First-principles data

Crystal, Case, Theory, Remark, U_eff = E(q+1) + E(q−1) − 2E(q) at q = 0 [eV]
In_Hf near the a-HfO2/a-In3GaZn2O8 interface, "a-HfO2 side, 2.1 Å from interface 2, site with 7 O nearest neighbors", HISS, one site in one model; involves a charge at which the stack's own anions bond to each other; the same calculation in HSE06 missed its lab check, -1.21